Calculated properties

Task: estimate the DFT-LDA result for the (10-10) surface of NiAl5 (P-3m1) (9.8 Å film).
Answer: electronic DOS in a window of about ±0.2 eV centered on the Fermi energy 0.457 states/eV per atom

Q: What does PBEsol+SOC give for the (100) surface of Fe3Ni2 (Pmna) (4.0 Å film)?
A: The electronic DOS in a window of about ±0.2 eV centered on the Fermi energy is 1.181 states/eV per atom, the largest atomic spin magnetic moment is 2.741 μB and the magnitude of the largest atomic orbital magnetic moment is 0.057 μB.